crystal & space group & method & result \\
\hline
V3Rh2Pt & #74 & r2SCAN & shear modulus 115 GPa; Young's modulus 295 GPa; Poisson ratio 0.28; density 11.2 g/cm³; hydrostatic bulk modulus 226 GPa; universal anisotropy index 1.2 \\
Ca2Pd3InGe4 & #115 & r2SCAN & nearest neighbours (Pd–Ge) 2.44 Å; nearest neighbours (In–Ge) 2.69 Å; nearest neighbours (Ca–Ge) 3.21 Å \\